Task: estimate the RPBE result for the rutile germania (100) surface (space group #136) (d_slab = 11.1 Å).
Answer: conduction band minimum below the vacuum level 6.15 eV

Q: What does GGA-PBEsol give for the rock-salt zirconium mononitride (110) surface (d_slab = 8.1 Å)?
A: The WF is 2.45 eV.
As measured, ZrN (Fm-3m) has a work function of 3.9 eV.

Task: estimate the LAK result for TiSnO4 (space group #14) (remark: doubtful: it includes the strain energy of another functional's geometry).
Answer: ΔE_mix vs. Pa-3 SnO2 and Pa-3 TiO2 7.243 meV/atom

Task: estimate the GGA-PBEsol result for cadmium pyrotantalate (space group #227).
Answer: theoretical widest gap in the density of states around EF 1.999 eV and theoretical energy of the lowest unoccupied state relative to the highest occupied state 1.999 eV
When Cd2Ta2O7 (Fd-3m) is measured, the band gap is 3.35 eV.

Task: estimate the SCAN result for Sn4Se5S3 (space group #8).
Answer: theoretical minimum direct energy gap 1.119 eV

Q: What does MACE-MPA-0 (machine-learned potential) give for silver replacing silicon (site 2 of 4) in silicon dioxide (space group #1) (site fraction 1/8)?
A: The energy of substitution is 10.65 eV.

Task: estimate the GGA-PBEsol result for Mn2CoIrSi2 (space group #26).
Answer: average DOS within approximately ±0.4 eV of the Fermi level 0.717 states/eV per atom, spin polarization ratio near the Fermi energy -15.23 % and maximum site-projected spin moment 2.917 μ_B

Q: What does HSE06@PBE give for the AlB3N2P2 (010) surface (space group #8) (d_slab = 4.6 Å)?
A: The theoretical minimum direct energy gap is 1.407 eV.

Task: estimate the GGA-PBEsol result for the R8 germanium (11-20) surface (space group #148) (H-capped slab of thickness 12.3 Å).
Answer: theoretical minimum direct energy gap 0.479 eV

Q: What does GGA-PBE give for the face-centered cubic cobalt (111) surface (d_slab = 6.1 Å)?
A: The net magnetic moment μ is 1.66 μ_B/atom.

Q: What does HSE06@PBE give for a 2D form of molybdenum(VI) oxide-II (1 layer thick)?
A: The conduction band minimum below the vacuum level is 6.33 eV.
In the lab, MoO3 (Pnma) shows an electron affinity of 6.4 eV.

Q: What does PBEsol+D3(BJ) give for the β-silicon carbide (110) surface (H-capped slab of thickness 6.2 Å)?
A: The theoretical electronic band gap is 2.35 eV.
When bulk SiC (3C, F-43m) is measured, the band gap is 2.36 eV (approximate).